B3LYP predicts that ScGe2SbTe5 (space group P3m1) (-2.4% (0001) biaxial strain) (remark: doubtful: the step to a band edge, which was taken from another method's bands, may not hold here) has a calculated min. direct gap of 1.145 eV. PBEsol gives HfSi2N4 (space group P2_1/m) a calculated min. direct gap of 2.241 eV.